First-principles data

Q: What does DFT (PBEsol) give for the band of the rock of BH2 bonded to two Si (one mode per cell) at the reacting site after the step BH3(g) + H* → BH2* + H2(g) (at a surface Si atom) on H-capped (001) face of silicon with 2×1 periodicity (A<sub>cell</sub> = 2.4 nm²) (remark: the product may have lower forms)?
A: The band position (harmonic approximation) is 515 1/cm.

Task: estimate the r²SCAN+rVV10 result for a loss peak (mostly the O-H stretch of OH bonded to Si) in the infrared difference spectrum (after less before, reacting groups only, field normal to the surface, 20 cm-1 line width) of the step O-H* + SiMe3Cl → O-SiMe3* + HCl on amorphous SiO<sub>2</sub> with 4.1 OH/nm² (A<sub>cell</sub> = 1.5 nm²) (remark: such values missed their lab check in r2SCAN+rVV10; one small patch, and a learned potential made the glass; the product may have lower forms).
Answer: band position (harmonic approximation) 3849 1/cm